Within r²SCAN+rVV10, an unsupported (001) nanosheet comprising 6 cationic layers of orthorhombic Pca21-Hf0.5Zr0.5O2 (polar axis c, Hf and Zr in alternate planes, 1×2 cell, with 2 × (OH⁻ added on the positive face and H⁺ added on the negative face), doped with 2 La for Hf and 1 O vacancy per 53 Å² cell, dopants in the outermost cation layer at the polarization's negative face) (remark: not checked against measurements) is found to have a La solution energy with hexagonal La2O3 as reactant and monoclinic HfO2 as product of -0.751 eV per La.